Calculated properties

[r2SCAN] Ga2 O7 Si2 [C2/m]: electron effective mass = 0.40 m_0
[r2SCAN] Fe1 Mn4 Ni3 [Fmm2] (remark: doubtful: the cell isn't fully relaxed): total magnetic moment per atom = 0.53 Bohr magnetons per atom
[HSE06] 2H-AuAlO2: minimum optical phonon frequency ω_min at the Γ point (imaginary modes negative) = 60.27 cm⁻¹
[r2SCAN] Na2CdCl4 [Cmmm], on the lattice of Na2CdBr4: average nearest-neighbor distance = 2.752 Å, mean distance between the Cl site and its first-shell neighbors = 2.874 Å